[optB88-vdW//rev-vdW-DF2] RuF5 adsorbed on Ru(0001) precovered with 4.9 C2H5 per nm², 1.02 nm² cell (remark: the same calculation in rev-vdW-DF2 missed its lab check on clean surfaces; the layer rearranges into a higher form than its reference, and a lower one may exist; the layer has a lower arrangement that the search missed; the search may have missed a lower arrangement of the layer): ΔE_ads (negative for stable adsorption) = -4.62 eV, change in E_ads with respect to the pristine surface (positive = less strongly bound) = -0.11 eV
[RPBE//rev-vdW-DF2] the reaction Hf(CH2)(CH3)Cp2* → Hf(CH3)Cp2* + CH2* on Si-terminated HfSi(210) (axes b < c < a) (remark: this method puts whole depositions too far uphill): ΔE of reaction with adsorbates at infinite separation = 0.23 eV
[HSE06 on r2SCAN geometries] amorphous oxide with a metal composition of In:Ga:Zn = 1:1:2, In atom (bonded to 5 O; 3.17 Å from the defect) at an O vacancy with one H 2.1 Å away (charge -1; as H on metal; the missing O was bonded to 2 Ga and 1 Zn; the metals nearest to the vacant site are Ga at 1.4 Å, Ga at 1.4 Å, Zn at 2.1 Å, In at 3.1 Å and Zn at 3.1 Å) (remark: such values missed their lab check, which had only other elements; a learned potential made the glass; metals trap two of the electrons, and in HSE06 such forms are almost never as stable as charge +1; the sign means little, as η is near 1): C_Q (e²qQ/h) of ¹¹⁵In = -207 MHz
[DD-RSH-CAM] ferroelectric orthorhombic ZrO₂, Nb_Zr center: d_min(Nb–O), q = -4 = 2.11 angstrom, off-center displacement of Nb (charge state -4) = 0.61 angstrom, d_min(Nb–O), q = -5 = 2.08 angstrom, off-center displacement of Nb (charge state -5) = 0.65 angstrom
[optB88-vdW//rev-vdW-DF2] surface reaction CH₂C(O)CHC(CH₂)O(ads) + O(ads) → CH₂C(O)CHC(CH)O(ads) + OH(ads) on Rh(100) (remark: the same calculation in rev-vdW-DF2 missed its lab check): activation energy Ea (reference: reactants adsorbed separately) = 1.29 eV
[DFT-r2SCAN] Na atom inserted into amorphous HfO₂, charge state +1, averaged over cells (remark: a learned potential made the glass): atoms-in-molecules charge of Na in the pre-migration state = 0.87 e, N↑ − N↓ in the initial state of migration = 0.0 μB, shortest interatomic distance to Na in the initial state of migration = 2.22 angstrom, strain energy of the amorphous host at the initial state of the hop = 0.42 eV
[r2SCAN+rVV10] otherwise H-covered Si(110), band of the symmetric C-H stretch of CH3 bonded to Si (one mode per cell) at the reacting site after the step SiH3CH3(g) → SiH3* + CH3* (at two bonded surface atoms (bare Si and bare Si)), 1.3 nm² cell (remark: not checked against measurements; the product may have lower forms): IR band intensity per simulation cell (electric field along the surface normal) = 2.2 km/mol
[DFT-r2SCAN] amorphous In-Zn oxide (In:Zn = 1:2), O atom (bonded to 2 In and 2 Zn at 1.92 to 2.24 Å), defect-free, quenched sample 4 (remark: such values missed their lab check; a learned potential made the glass): NQCC C_Q for ¹⁷O = -1.97 MHz, EFG asymmetry parameter η = 0.68
[rev-vdW-DF2] the reaction Si2H6* + Cl* → SiH3SiH2* + HCl* on Ru/Si-terminated CsCl-type RuSi(110) precovered with 7.2 Cl per nm², 0.97 nm² cell (remark: this method missed its lab check on clean surfaces' barriers; the surface itself rearranges; the layer rearranges into a higher form than its reference, and a lower one may exist; the barrier may be far too high, as the path may not begin at the reactant's lowest pose): activation energy Ea (reference: reactants adsorbed separately) = 1.45 eV
[r2SCAN+rVV10] low-cristobalite SiO₂(101) (single-silanol coverage: 4.9 nm⁻²), band of the antisymmetric Si-O stretch of O bonded to Mg and two Si (mixed with the bend of OH bonded to Si; 2 modes per cell) at the reacting site before the step Mg-O-H* + Hf(NMe2)4 → Mg-O-Hf(NMe2)3* + HNMe2 (earlier: MgCp2 binds at O-H and loses Cp as CpH, then H2O replaces the grafted group's Cp with OH, releasing CpH), simulation cell of 1.6 nm² (remark: such values missed their lab check in r2SCAN+rVV10; other bonds also changed, which the equation doesn't show): intensity-weighted mean harmonic frequency = 979 1/cm, harmonic wavenumber with deuterium substituted for hydrogen = 923 1/cm
[ωB97M-V/C-PCM//B3LYP-D4] aqueous cleavage of the Si-O bond of Si(C(CH3)3)(CH3)2-OSiH3 (a cluster model of a silylated oxide or low-k film) by water (helped by H3PO4), 3 additional explicit water molecules, 1 M etchant, direct pathway without adduct formation (remark: this method missed its lab check): overall free-energy barrier ΔG‡ (25 °C, largest climb from the reactants or any earlier minimum) = 131.2 kJ/mol, log10 k (Eyring, per bond, k in s⁻¹, 25 °C, 1 M etchant) = -10.2
[rev-vdW-DF2] elementary step AlH₂Cl* → AlHCl* + H* on the Al/Cu-terminated θ-CuAl₂(101) surface: Al-H bond length in the transition state (breaking bond) = 2.33 angstrom, magnitude of the imaginary frequency at the transition state in the rigid-slab approximation = 77 1/cm, net QTAIM charge on the adsorbate in the transition state = -0.46 e, ZPE(TS) − ZPE(reactant state) = -0.05 eV
[DFT-HSE06] luzonite-type Ga₃AlAs₄, Bᵢ center, atomically ordered alloy (remark: a lower state may be missing; this method missed its lab check): (+/-) CTL above the VBM = 1.18 eV, (+/-) CTL below the CBM = 0.49 eV
[detailed balance with unit sticking on r2SCAN+rVV10//rev-vdW-DF2] SiCl₂ on a tetragonal MoSi₂(110) surface terminated by both Mo and Si atoms (remark: the same calculation in rev-vdW-DF2 missed its lab check on binding energies): desorption rate constant at 200 °C, log10(k/s⁻¹) = -13.1, desorption rate constant at 300 °C, log10(k/s⁻¹) = -7.9, desorption rate constant at 400 °C, log10(k/s⁻¹) = -4.2
[r2SCAN+rVV10] Pt atom adsorbed on the surface of a freestanding 1T-ZrSe₂ monolayer (remark: not checked against measurements): binding energy of the free neutral atom to the sheet (positive if bound) = 5.04 eV
[DFT-r2SCAN] ZrC (space group Fm3̄m), diffusion of interstitial tantalum: tantalum Bader net charge in the minimum-energy state = 1.34 e, magnetic moment of Ta in the lowest-energy state = 0 μB, relaxation volume in the lowest-energy state = 28.2 Å^3, d_min(Ta-C) in the lowest-energy configuration = 2.03 angstrom, d_min(Ta-Zr) in the lowest-energy configuration = 2.51 angstrom
[HISS] substitutional N on an O site with added H near the amorphous HfO₂/amorphous In₃GaZn₂O₈ interface, d_int = 2.6 Å (in a-In₃GaZn₂O₈, from interface #1) (remark: one site in one model; includes a wider rearrangement of the stack; its depth differs with its charge; the passivant doesn't stay bonded at the defect; not checked against measurements): energy required to remove the H atom to a free neutral atom at fixed defect charge +4 = 2.99 eV, energy required to remove the H atom to a free neutral atom at fixed defect charge +3 = 3.79 eV
[binary-encounter-Bethe (BEB) theory on G0W0 levels//ωB97X-D3(BJ)] gaseous SnCl4(NH3), name: amminetetrachlorotin (remark: not checked against measurements): E(σ_max) for electron-impact ionization = 68 eV
[r2SCAN+rVV10 on rev-vdW-DF2 geometries] clean wurtzite ZnO(101̄0), ordered monolayer of the carboxylic acid C11H5F17O2 (R-COOH → RCOO* + H*, R = 1H,1H,2H,2H-perfluorodecyl, H* on a surface anion), surface density 1.99 molecules per nm², 1 in each cell (remark: not checked against measurements): energy change per molecule on reaction of the gas with the uncoated surface (negative if energy is released) = -3.39 eV
[RPBE on rescaled r2SCAN geometries] Mo₃Si (space group Pm3̄n), S bound to the Mo vacancy, S coordinated by 6 Mo and 3 Si, vacancy formation energy included, S referenced to S₂ gas and removed Mo to elemental Mo (remark: not checked against measurements): solution energy E_sol excluding zero-point energy = 1.61 eV, solution energy E_sol with r²SCAN ZPE = 1.64 eV
[HSE06 + one-dimensional multiphonon theory] GaAs, Rh_Ga center, N↑ − N↓ equivalent to 1 μB at q = +1 and 2 μB at q = 0 (remark: the spin is unsure; from an extrapolated curve; such values missed their lab check badly, and real capture can be far faster): σp (direct multiphonon, 300 K, q = 0) = 1.1e-15 cm², σp (direct multiphonon, 150 K, q = 0) = 1.8e-16 cm², σp (direct multiphonon, 450 K, q = 0) = 2.6e-15 cm², direct multiphonon hole capture coefficient at room temperature for the defect in charge state 0 = 1.7e-08 cm³/s, apparent activation energy Eσ for hole capture at charge 0, from the cross-section near 300 K = 0.06 eV
[RPBE on r2SCAN geometries] IrO₂ (space group P4₂/mnm), Co_Ir center (remark: not checked against measurements): heat of solution of cobalt (references: bulk Co and bulk Ir) = -0.56 eV
[r2SCAN ΔSCF] m-HfO₂, Fᵢ–Ca_Hf pair, charge -3, atom: O with 3 Hf at 1.98 to 2.87 Å, 1 Ca at 2.32 Å, 1 F at 2.37 Å and 1 O at 2.41 Å, 2.3 Å from the defect (remark: such values missed their lab check): O 1s BE shift referenced to the same crystallographic site in the pristine host = -1.50 eV, O 1s BE shift referenced to the mean over O sites in the pristine host = -1.74 eV, initial-state component of the oxygen 1s XPS chemical shift, referenced to the same crystallographic site in the defect-free host = -1.46 eV, final-state relaxation contribution to the O 1s BE shift from the perfect-lattice value at the same site = -0.04 eV
[ωB97M-V/SMD//B3LYP-D4] NH₂O⁻ attack on a GeH(SiH₃)₂-SiH₃ cluster representing SiGe with Ge–Si bond rupture in aqueous medium, 3 additional explicit water molecules, 1 M etchant, direct pathway without adduct formation (remark: this method missed its lab check; no saddle was found, so a constrained structure stands in for it): ΔE_TS1 for Ge–O bond formation and Ge–Si bond cleavage vs. separated reactants = 57.0 kJ/mol
[PBEsol ΔSCF on r2SCAN+rVV10 geometries] hydroxylated anatase TiO₂ (001) facet with 4.7 singly coordinated OH groups per nm², N atom (bonded to 2 C and Si) of intact adsorbed SiMe2(NMe2)2, θ = 0.78 nm⁻² (remark: not checked against measurements; the real surface's full reconstruction is left out; at best metastable, as a reacted form is lower): ΔBE(N 1s) relative to N bonded to 2 C and 1 Si in Me2Si(NMe2)2(g) = 0.21 eV
[ωB97M-V/SMD//B3LYP-D4] first transition state in the aqueous cleavage of the Ge-Ge bond of GeH2(OH)-GeH3 (a cluster model of germanium) by water (helped by H3PO4), 3 further explicit waters, etchant at 1 mol/L, direct path with no adduct; at this point: Ge-O forms, Ge-Ge breaks and H transfer: Ge-Ge WBO (bond to leaving group) = 0.18, IAO atomic charge at the Ge centre = 1.11 e, leaving Ge atom charge (IAO) = -0.37 e, Wiberg bond index of the forming Ge–O bond = 0.69
[RPBE//rev-vdW-DF2] reaction Si2H6* → SiH3SiH2* + H* on Si-terminated PtSi(011) (axes b < a < c) precovered with 3.8 CH3 per nm², A = 1.58 nm² (remark: any barrier to entering the layer is left out): ETS − E(gas-phase reactant) = 0.62 eV
[rev-vdW-DF2] bare hexagonal La2O3(0001), band of the antisymmetric C-H stretch of CH3 bonded to Si (the lower in wavenumber of 2 such; 5 modes per cell) at the reacting site after the step SiMe3(NMe2) → SiMe3* + NMe2*, 1.2 nm² cell (remark: such values missed their lab check in r2SCAN+rVV10; the product may have lower forms): intensity-weighted mean harmonic frequency = 2983 1/cm
[DFT-HSE06] HfO₂/SiO₂ gate stack on Si(110), Hf atom (bonded to 5 O at 2.03 to 2.23 Å and 1 Si at 3.13 Å; 1.9 Å from the defect's centre; 0.4 Å into the amorphous SiO2 from the SiO2/HfO2 interface nearest the channel's upper face) at an O vacancy (charge 0; 2.2 Å into the amorphous SiO2 from the SiO2/HfO2 interface nearest the channel's upper face) in a stack (remark: one small model of the interface): ground-state IAO charge of Hf = 1.61 e
[DFT-HSE06] GaN, P_N–Fe_Ga pair, charge -1, spin 2, about Cs symmetry, nucleus: N with 4 Ga at 1.95 to 1.98 Å, 2.79 Å from the atom with the most spin: smallest-magnitude principal value of the ¹⁴N hyperfine tensor = 3.12 MHz, intermediate-magnitude principal value of the ¹⁴N hyperfine tensor = 3.17 MHz, ¹⁴N HFC tensor principal value of greatest magnitude = 4.38 MHz, core polarisation term of the ¹⁴N isotropic HFCC = -0.20 MHz
[PW6B95-D3(BJ)//ωB97X-D3(BJ)] gas-phase oxygen transfer Rh(C2H4)2(acac) + N2O → RhO(C2H4)2(acac) + N2, acac: acetylacetonate (remark: the same calculation in ωB97M-V missed its lab check on activation energies; spin-contaminated; a far lower saddle may exist): activation enthalpy at 298 K relative to the separated reactants on the singlet surface = 177.2 kJ/mol
[DFT-r2SCAN] AlSb (F-43m) with 6.25% of the Al atoms replaced by Be (1.1×10²¹ cm⁻³), periodic supercell, dopant charge state q = 0, undoped r2SCAN+rVV10 cell parameters, site point group -43m (remark: not checked against measurements): mean NN distance dNN of Be = 2.494 angstrom, Be displacement from the substitutional site = 0.00 angstrom, average bond length of the replaced host atom before doping = 2.667 angstrom